DFT results

At the RPBE at r2SCAN's lattice level, Al on Y's site in cubic Y2O3 (Ia-3) (charge +1, C1 but nearly C2 symmetry) shows a ⟨d(Al–O)⟩ over 4 O neighbors of the defect Al of 1.866 Å.

At the r2SCAN level, Al on Ga's site in β-Ga2O3 (C2/m) (charge 0, at a 6-fold site of Ga, Cs symmetry) shows a ⟨d(Al–O)⟩ over 4 O neighbors of the defect Al of 1.900 Å and a total spin magnetic moment of 0 μB.